Relaxed structures from a DFT study of the etch step F2(g) → F (on 1 As) + F (on 1 Ga) (F2 breaking its F-F bond) on bare GaAs(110)

They can include metastable forms, forms that only their symmetry keeps from distorting, and reference structures, such as a clean host or a free molecule. Many lattices were held, and may come from another functional. Learned potentials proposed many of the starting structures, and made any amorphous part.

A slab (30 As, 2 F and 30 Ga atoms), relaxed in r2SCAN+rVV10 with the first 24 atoms held:
62
Lattice="11.9803 0 0 0 11.2952 0 0 0 25" pbc="T T F"
As 1.997 1.584 6
As 5.99 1.583 6.001
As 9.984 1.584 6
As 1.997 7.231 6
As 5.99 7.231 6
As 9.984 7.231 6
Ga 0 0.397 6.671
Ga 3.993 0.396 6.671
Ga 7.987 0.396 6.671
Ga 0 6.044 6.671
Ga 3.993 6.044 6.671
Ga 7.987 6.044 6.671
Ga 1.996 2.787 8.159
Ga 5.99 2.787 8.159
Ga 9.984 2.787 8.159
As 0 4.211 8.239
As 3.993 4.21 8.239
As 7.987 4.21 8.239
Ga 1.997 8.434 8.158
Ga 5.99 8.434 8.159
Ga 9.984 8.434 8.158
As 0 9.858 8.238
As 3.993 9.858 8.238
As 7.987 9.858 8.238
Ga 11.967 0.002 10.224
As 2.005 1.405 10.195
As 5.994 1.438 10.237
As 9.978 1.437 10.24
Ga 7.988 5.641 10.24
Ga 0 5.652 10.24
Ga 3.999 5.653 10.239
As 1.998 7.091 10.246
As 5.997 7.087 10.237
As 9.978 7.083 10.232
Ga 4.019 11.284 10.243
Ga 7.985 11.289 10.245
Ga 2.011 2.845 12.171
As 4.013 4.228 12.249
As 7.975 4.208 12.237
As 11.975 4.217 12.245
As 11.971 9.838 12.201
As 3.994 9.903 12.239
Ga 5.985 2.759 12.33
Ga 9.977 2.794 12.313
Ga 2.03 8.442 12.333
Ga 5.966 8.44 12.314
Ga 9.958 8.426 12.31
As 7.972 9.873 12.253
Ga 11.783 0.318 13.803
Ga 7.961 0.418 13.831
Ga 0.011 6.065 13.81
Ga 3.984 6.076 13.822
Ga 7.973 6.054 13.8
As 2.037 1.279 14.085
Ga 4.259 0.022 14.228
As 9.942 1.631 14.522
As 6.023 1.651 14.517
As 9.978 7.238 14.471
As 1.99 7.265 14.5
As 5.99 7.255 14.483
F 1.88 2.447 15.409
F 4.094 10.201 15.609
